DFT results

Sc2SnTe (R-3m) by DFT-r2SCAN -> magnetization M 0.0 Bohr magnetons per atom
Dy2Ni12As7 (#174) by DFT-r2SCAN (remark: 4f moments left out) -> magnetization M 0.0 Bohr magnetons per atom
B20 CoSi by r2SCAN+rVV10 -> magnetization M 0.0 Bohr magnetons per atom
ZnMnCl4 (#14) by r2SCAN+U+rVV10 -> magnetization M 0.0 Bohr magnetons per atom
BiCuTe2 (#62) by DFT-r2SCAN -> magnetization M 0.0 Bohr magnetons per atom
Ba2SrIr (Cmcm) by r2SCAN+rVV10 -> magnetization M 0.0 Bohr magnetons per atom
AgIn3Sb2Te2 (#115) by r2SCANh -> magnetization M 0.0 Bohr magnetons per atom
MnNi15Ge4 (#123) by DFT-r2SCAN (remark: the magnetic order is undecided) -> magnetization M 0.4 Bohr magnetons per atom
HfZrFe4 (F-43m) by DFT-r2SCAN -> magnetization M 1.2 Bohr magnetons per atom
Li2ZrF6 (#162) by rev-vdW-DF2 -> magnetization M 0.0 Bohr magnetons per atom
LiSi2P3 (#9) by r2SCAN+rVV10 -> magnetization M 0.0 Bohr magnetons per atom
In2AlP3 (Imm2) by DFT-HSE06 -> magnetization M 0.0 Bohr magnetons per atom
cubic BaZrO3 by B3LYP -> magnetization M 0.0 Bohr magnetons per atom
YSc3O6 (#11) by DFT-r2SCAN -> magnetization M 0.0 Bohr magnetons per atom
NiRh2Te2 (#72) by DFT-r2SCAN -> magnetization M 0.0 Bohr magnetons per atom
BaMg2(PO4)2 (#148) by DFT-r2SCAN -> magnetization M 0.0 Bohr magnetons per atom
BaPuO3 (#62) by DFT-r2SCAN (remark: the magnetic order is undecided) -> magnetization M 0.8 Bohr magnetons per atom
Na2MgGeTe4 (#5) by r2SCAN+rVV10 -> magnetization M 0.0 Bohr magnetons per atom
Co21In2B6 (#225) by DFT-r2SCAN -> magnetization M 1.0 Bohr magnetons per atom
LiSmMo2O8 (#1) by DFT-HSE06 (remark: 4f moments left out) -> magnetization M 0.0 Bohr magnetons per atom
Bi4Ta2O11 (#2) by DFT-HSE06 -> magnetization M 0.0 Bohr magnetons per atom
V(PO4)F (#15) by r2SCAN+rVV10 (remark: the magnetic order is undecided) -> magnetization M 0.1 Bohr magnetons per atom
Mg5CdO6 (#12) by DFT-r2SCAN -> magnetization M 0.0 Bohr magnetons per atom
Ba2Zn (#139) by vdW-DF3-opt2 -> magnetization M 0.0 Bohr magnetons per atom
Mg2NF (I41/amd) by DFT-r2SCAN -> magnetization M 0.0 Bohr magnetons per atom
AcGaO3 (Pm-3m) by DFT-r2SCAN -> magnetization M 0.0 Bohr magnetons per atom
Cu2GaAlTe4 (#82) by DFT-r2SCAN -> magnetization M 0.0 Bohr magnetons per atom
YCuSb2 (#129) by DFT-PBEsol -> magnetization M 0.0 Bohr magnetons per atom
Hf2AlSi (#38) by DFT-r2SCAN -> magnetization M 0.0 Bohr magnetons per atom
SrHgAl (#62) by DFT-r2SCAN -> magnetization M 0.0 Bohr magnetons per atom
Al4SbP3 (#215) by DFT-HSE06 -> magnetization M 0.0 Bohr magnetons per atom
La3SiSb (#65) by r2SCAN+rVV10 -> magnetization M 0.0 Bohr magnetons per atom